formula, space group, system, theory, remark, result
Al26ScTi9, I4/mmm, -, HSE06 hybrid DFT, -, density of states within about 0.4 eV of the Fermi level 0.389 states/eV per atom
Al2MgPdPt2Zr3, Cm, "point defect Al_Pt^{0}, 27-atom cell", r2SCAN meta-GGA, -, density of states within about 0.4 eV of the Fermi level 0.464 states/eV per atom
Ca5CdCu2, I4/mcm, "point defect v_Cd^{0}, 32-atom cell", HSEsol, -, density of states within about 0.4 eV of the Fermi level 0.582 states/eV per atom
lead dioxide, Pnma, "point defect Al_Pb, 1 in 8", r²SCAN+SOC, -, density of states within about 0.4 eV of the Fermi level 0.596 states/eV per atom
Al2Cu3Ni3, R3m, -, HSE06 hybrid DFT, -, density of states within about 0.4 eV of the Fermi level 0.358 states/eV per atom
AlGaInIr2PdTa3, Pm, -, DFT (PBEsol), -, density of states within about 0.4 eV of the Fermi level 0.493 states/eV per atom; energy of mixing from Ta3Ir2PdGaAl2 and Ta3Ir2PdGaIn2 in the Amm2 structure 4.224 meV/atom
Ba3Rh4Sn4, I-42m, "point defect Al_Sn, 1 in 12", r2SCAN meta-GGA, -, density of states within about 0.4 eV of the Fermi level 0.544 states/eV per atom
Cu4SnZn8, C2/m, "point defect Al_Zn (14-fold site), 1 in 16", DFT-LDA, -, density of states within about 0.4 eV of the Fermi level 0.294 states/eV per atom
AlCu2Mn Heusler alloy, Fm-3m, "point defect Si_Al, 25% Si", vdW-DF-cx, "doubtful: the k-mesh, or the interpolation on it, may be too coarse", density of states within about 0.4 eV of the Fermi level 0.373 states/eV per atom; spin polarisation near the Fermi level -19.16 %
tetragonal yttrium dicarbide, -, "point defect S_C, 3.12% S", DFT (PBEsol), -, density of states within about 0.4 eV of the Fermi level 0.258 states/eV per atom
AlAu3Sr2Zn4, P-4m2, "point defect Au_i^{0}, 30-atom cell", OFR2, -, density of states within about 0.4 eV of the Fermi level 0.430 states/eV per atom
Ba3NbO9Sc2, P-3m1, "point defect v_Ba^{0} (site 2 of 2), 30-atom cell", DFT (PBEsol), -, density of states within about 0.4 eV of the Fermi level 0.736 states/eV per atom
CdI2-type zirconium ditelluride, -, -, HSE06+D3(BJ), -, density of states within about 0.4 eV of the Fermi level 0.164 states/eV per atom
La2TiIr4Ge3, P-4m2, "neutral Ir interstitial, 30-atom cell", r2SCAN meta-GGA, -, density of states within about 0.4 eV of the Fermi level 0.517 states/eV per atom
La3Pt4, R-3, "point defect Ca_La, 1 in 12", DFT (PBEsol), -, density of states within about 0.4 eV of the Fermi level 0.429 states/eV per atom
Ta2V2Si4AsP3, I4mm, -, r²SCAN+SOC, -, density of states within about 0.4 eV of the Fermi level 0.231 states/eV per atom
SrMgRh2Ge2, P4mm, "Ga substituting for Ge (site 1 of 2), 1 in 8", DFT (PBEsol), -, density of states within about 0.4 eV of the Fermi level 0.400 states/eV per atom
As3Ga3Sc10, P-62m, "point defect Si_Ga, 1 in 6", r2SCAN meta-GGA, -, density of states within about 0.4 eV of the Fermi level 0.634 states/eV per atom
Ti3Al7, P-1, "Ga substituting for Al (site 3 of 4), 1 in 21", DFT (PBEsol), -, density of states within about 0.4 eV of the Fermi level 0.470 states/eV per atom
Au3PdZr2, P4mm, -, r²SCAN+SOC, -, density of states within about 0.4 eV of the Fermi level 0.366 states/eV per atom
MgNi2Cu3, P6/mmm, "Li substituting for Mg, 1 in 6", DFT (PBEsol), -, density of states within about 0.4 eV of the Fermi level 0.785 states/eV per atom
CoSiTa, Pnma, -, HSE06 hybrid DFT, -, density of states within about 0.4 eV of the Fermi level 0.211 states/eV per atom
Ge3Ni4Si5Ti4, Pm, "point defect Pt_Ni (site 1 of 4), 1 in 8", vdW-DF2, -, density of states within about 0.4 eV of the Fermi level 0.674 states/eV per atom
NbO6Pb2Zr, R3m, "point defect Cu_Pb (site 1 of 2), 1 in 8", DFT (PBEsol), -, density of states within about 0.4 eV of the Fermi level 0.317 states/eV per atom